r2SCAN+rVV10 gives an In adatom on Mo(110) a nearest-neighbour distance to Mo at the saddle point for the most facile hop of 2.79 Å, a height above the topmost atom of the clean surface at the saddle point of the lowest-barrier hop of 2.37 Å, a Bader charge at the transition state for the most favourable hop of 0.11 e and a magnitude of the Hirshfeld atomic spin population N↑ − N↓ of the adatom at the easiest hop's saddle point of 0.00 Bohr magnetons.